Formula	Symmetry	Method	DOS near E_F (about ±0.2 eV) [states/eV per atom]
SbYZr	P4/nmm	r²SCAN+rVV10	0.841